Computed values

1. reaction of the OH⁻ anion with SiF₃–OSi(OH)₃ (model compound for SiO₂) that cleaves the Si–O linkage in water, plus 6 explicit H2O, etchant conc. 1 M, proceeding associatively: PBE0-D3(BJ)/SMD//B3LYP-D4 (remark: this method missed its lab check; the change with temperature is unreliable) log10 of the Eyring rate constant per bond (s⁻¹) at 80 °C and 1 M etchant 4.0
2. aqueous cleavage of the Ge-O bond of Ge(GeH3)(OH)2-OGeH3 (a cluster model of germanium's native oxide) by H2O2 (keeping its O-O bond), plus 3 explicit H2O, etchant conc. 1 M, proceeding associatively: ωB97M-V/C-PCM//B3LYP-D4 (remark: this method missed its lab check; the change with temperature is unreliable) log10 of the Eyring rate constant per bond (s⁻¹) at 80 °C and 1 M etchant -0.3